First-principles data

We ran HSE06 on r²SCAN geometries on N_i at the Si core of the Lomer edge dislocation in silicon carbide (F-43m) (Burgers vector 1/2⟨110⟩, line along ⟨110⟩, glide plane (001), core structure: 5/7 ring, one defect per 12.3 Å of line) (remark: the same calculation in r2SCAN missed its lab check in Si; may be much too strong, as the cell's other dislocations add to the shear; the crystal between the cell's cores is strongly sheared) and found that its binding energy to the dislocation (positive = attractive) at a Fermi level 0.34 eV above the VBM is 4.36 eV and its binding energy to the dislocation (positive = attractive) at a Fermi level 2.18 eV above the VBM is 4.34 eV.

We ran DFT-r2SCAN on substitutional O on the As site at the As-core vacancy-type Frank partial in gallium arsenide (F-43m) (1/3⟨111⟩ partial dislocation, line along ⟨110⟩, fault in the (111) plane, core configuration of lowest energy found, periodic images of the defect 16.0 Å apart along the line) (remark: this method missed its lab check in Si; the clean core has a lower form, which was corrected for) and found that its defect–dislocation binding energy for q = 0, positive for attraction is 1.75 eV.

When Li interstitial at the c-screw threading dislocation of aluminum nitride (P63mc) (Burgers vector b = [0001], ξ ∥ [0001], most stable core structure found, defect spacing of 10.0 Å along the dislocation line) is calculated with HSE06 on r²SCAN geometries (remark: the same calculation in r2SCAN missed its lab check in Si; the core shifts or is rebuilt, so it depends on the defects' spacing), the binding energy to the dislocation (positive = attractive) at a Fermi level 1.8 eV above the VBM is 2.78 eV and the binding energy to the dislocation (positive = attractive) at a Fermi level 3.94 eV above the VBM is 4.19 eV.

We ran dielectric-dependent r²SCAN hybrid on r²SCAN geometries on interstitial manganese atom at a 90° Shockley partial dislocation in silicon (Fd-3m) (Burgers vector 1/6⟨112⟩, line along ⟨110⟩, glide plane (111), core structure: glide set, with the single-period reconstruction, one defect per 15.4 Å of line) (remark: the same calculation in r2SCAN missed its lab check; the clean core has a lower form, which was corrected for) and found that its defect–dislocation binding energy for q = +1, positive for attraction is 0.49 eV.

When silicon on the indium site at the undissociated screw dislocation in indium phosphide (F-43m) (Burgers vector 1/2⟨110⟩, line along ⟨110⟩, core structure: glide set, reconstructed with a double period, one defect per 16.7 Å of line) is calculated with dielectric-dependent r²SCAN hybrid on r²SCAN geometries (remark: the same calculation in r2SCAN missed its lab check in Si), the defect–dislocation binding energy for q = +1, positive for attraction is 0.22 eV.

When Li interstitial at the perfect screw dislocation in germanium (Fd-3m) (Burgers vector 1/2⟨110⟩, line along ⟨110⟩, core structure: glide set, reconstructed with a double period, one defect per 16.1 Å of line) is calculated with HSE06 on r²SCAN geometries (remark: the same calculation in r2SCAN missed its lab check in Si; the clean core has a lower form, which was corrected for; an electronic state is unsure), the binding energy to the dislocation (positive = attractive) at a Fermi level 0.17 eV above the VBM is 0.40 eV and the binding energy to the dislocation (positive = attractive) at a Fermi level 0.42 eV above the VBM is 0.40 eV.

We ran DFT-r2SCAN on Ag interstitial at the perfect screw dislocation in zinc sulfide (F-43m) (Burgers vector 1/2⟨110⟩, line along ⟨110⟩, core structure: shuffle set, in the middle of a six-membered ring, one defect per 15.2 Å of line) (remark: this method missed its lab check in Si; the core shifts or is rebuilt, so it depends on the defects' spacing) and found that its defect–dislocation binding energy for q = +1, positive for attraction is 1.34 eV, its defect–dislocation binding energy for q = 0, positive for attraction is 2.06 eV and its defect–dislocation binding energy for q = -1, positive for attraction is 2.45 eV.

We ran r²SCAN on PBEsol geometries on Ni on Ta's site at the 1/2⟨111⟩ edge dislocation in Ta (Im-3m) (Burgers vector 1/2⟨111⟩, line along ⟨112⟩, glide plane (110), one defect per 8.0 Å of line) (remark: this method missed its lab check) and found that its segregation energy to the dislocation, sign chosen so that positive means attraction is 0.92 eV.